First-principles data

Crystal & Space group & Case & Functional & Result \\
\hline
tetragonal La$_2$MoSbSe$_2$ & P$\bar{4}$m2, no. 115 & P = 2 GPa & DFT-PBE & lattice constant a 4.035 Å; lattice constant c 9.533 Å; density 6.992 g/cm³; mean distance to the nearest neighbour 2.934 Å; shortest distance from Sb to its first shell of neighbours 2.853 Å; longest distance from Sb to its first shell of neighbours 2.853 Å \\
orthorhombic Ta$_3$VW$_2$N$_6$ & Pmm2, no. 25 & +1.5% (001) biaxial strain & DFT-r2SCAN & lattice constant a 2.947 Å; lattice constant b 8.635 Å; lattice constant c 4.957 Å; density 13.77 g/cm³; mean distance to the nearest neighbour 2.186 Å; shortest distance from N to its first shell of neighbours 2.176 Å \\
tetragonal PbGeSi$_{14}$ & P$\bar{4}$2m, no. 111 & uniaxial strain ∥ [001]: +0.8% & DFT-PBE & lattice constant a 5.566 Å; lattice constant c 11.24 Å; density 3.208 g/cm³; mean distance to the nearest neighbour 2.403 Å; shortest distance from Si to its first shell of neighbours 2.380 Å; longest distance from Si to its first shell of neighbours 2.600 Å \\
SrMgSe2 & R-3m & -1.5% biaxial strain in the (0001) plane & DFT-PBEsol & lattice constant a 4.063 Å; lattice constant c 20.39 Å; density 4.611 g/cm³; mean distance to the nearest neighbour 2.837 Å; shortest distance from Mg to its first shell of neighbours 2.771 Å; longest distance from Mg to its first shell of neighbours 2.771 Å \\